formula & case & method & remark & energy relative to the rock-salt phase [meV per formula unit] \\
\hline
wurtzite MgO with 8 Be for Mg in 16 formula units & a single unstressed quasi-random cell & DFT (LDA) & not checked against measurements; the rock-salt cell is probably only metastable; the wurtzite cell's phonons weren't tested & -159.6 \\
wurtzite MgO with 4 Be for Mg in 16 formula units & a single unstressed quasi-random cell & DFT (LDA) & not checked against measurements; the wurtzite cell's phonons weren't tested & 53.1 \\
wurtzite ZnO & unstressed & DFT-PBEsol & not checked against measurements; the wurtzite cell's phonons weren't tested & -226.9 \\
wurtzite MgO with 5 Be for Mg in 16 formula units & lowest arrangement found, stress-free & HSE06 on r2SCAN+rVV10 geometries & not checked against measurements; the rock-salt cell is probably only metastable; the wurtzite cell's phonons weren't tested & -78.3 \\